Calculations on the surface reaction CHCCHCCH(ads) + O(ads) → CHCCHCC(ads) + OH(ads) on Ru(0001) with harmonic transition-state theory on optB88-vdW//rev-vdW-DF2 (remark: the same calculation in rev-vdW-DF2 missed its lab check on barriers) yield a 200 °C forward rate constant per site at unit coverages, log10(k/s⁻¹) of -4.7, a 300 °C forward rate constant per site at unit coverages, log10(k/s⁻¹) of -1.5, a 400 °C forward rate constant per site at unit coverages, log10(k/s⁻¹) of 0.7 and a log10(k_rev/s⁻¹) at 300 °C, per site at unit coverages of 4.9.
With harmonic transition-state theory on rev-vdW-DF2, we obtain for the reaction MoOCl4* → MoCl4* + O* on Mo(110) precovered with 5.3 H per nm² (1.12 nm² cell) (remark: this method missed its lab check on clean surfaces' barriers; an adsorbed state may be short-lived; it may split as it lands; the saddle has no imaginary mode on a rigid slab; may be too fast, as any rise to the separated fragments isn't counted) a lg(k_fwd/s⁻¹) at 200 °C of 12.5, a lg(k_fwd/s⁻¹) at 300 °C of 12.5 and a lg(k_fwd/s⁻¹) at 400 °C of 12.5.
With harmonic transition-state theory on RPBE//rev-vdW-DF2, we obtain for the reaction cyclo[C(CHC)CHCHCHCH]* → CHCHCHC(CH)CHC* on Rh(111) precovered with 3.0 I per nm² (periodic surface cell of 1.01 square nanometres) a lg(k_fwd/s⁻¹) at 200 °C of -1.2, a lg(k_fwd/s⁻¹) at 300 °C of 1.3, a lg(k_fwd/s⁻¹) at 400 °C of 3.0 and a log10(k_−1/s⁻¹), reverse step, T = 300 °C of 9.4.
Calculations on the surface reaction CH2CHCH2(ads) + O(ads) → CH2CHCH(ads) + OH(ads) on Ir(111) with harmonic transition-state theory on r2SCAN+rVV10//rev-vdW-DF2 (remark: the same calculation in rev-vdW-DF2 missed its lab check on barriers; a lower path, on which other bonds change too, may exist) yield a 200 °C forward rate constant per site at unit coverages, log10(k/s⁻¹) of -1.8, a 300 °C forward rate constant per site at unit coverages, log10(k/s⁻¹) of 0.7, a 400 °C forward rate constant per site at unit coverages, log10(k/s⁻¹) of 2.5 and a log10(k_rev/s⁻¹) at 300 °C, per site at unit coverages of 2.0.